[ωB97M-V//r2SCAN+rVV10] hydroxylated hexagonal-phase La2O3 (0001) (OH coverage = 10.0 nm⁻²), reaction OH* + aniline → NHPh* + H2O (surface group's replacement), cell cross-section 1.20 nm² parallel to the surface (remark: not checked against measurements; a more strongly bound state lies off this path): reactant adsorption energy (negative if bound) = -0.94 eV
[rev-vdW-DF2//r2SCAN+rVV10] Ge(111) with a single hydrogen atom chemisorbed on each first-layer germanium atom, etch step (*Ge)SiH2Cl + H2O(g) → *GeH + SiH2Cl(OH)(g) (H2O breaking the last Si-Ge back bond), computational cell spanning 1.25 nm² in the surface plane (remark: not checked against measurements): E_ads of the reactant (negative if bound) = -0.18 eV, relative energy of the separated products (separated reactants = 0) = -0.43 eV, energy of the adsorbed products relative to the separated reactants = -0.65 eV, desorption energy of the gas-phase product = 0.22 eV
[HSE06-D3(BJ)//r2SCAN+rVV10] clean Y2O3(111) slab with the bixbyite structure, ligand transfer O* + PCl3 → O-PCl2* + Cl*, which hands Cl to a top Y atom (originally bonded to 5 O), simulation cell with a 1.94 nm² cross-section parallel to the surface (remark: not checked against measurements): reactant adsorption energy before reaction (negative means binding) = -1.27 eV
[r2SCAN+rVV10] α-quartz SiO2(0001) with 9.7 geminal silanols per nm², reaction O-H* + InMe3 → O-InMe2* + CH4 (first ligand exchange), cell cross-section 1.44 nm² parallel to the surface (remark: not checked against measurements): reactant adsorption energy (negative if bound) = -0.79 eV, reaction energy after desorption of the gaseous product, relative to the separated reactants = -2.08 eV, reaction energy ΔE, separated reactants → adsorbed products (before desorption) = -2.25 eV, product desorption energy = 0.16 eV